Crystal	Symmetry	System	Theory	Energy of substitution [eV]
Ta₂Ni₃	P4/nmm, tetragonal	substitutional Hf on the Ta site (10-fold site), 1 in every 16 substituted	MACE-MPA-0 (machine-learned potential)	-0.4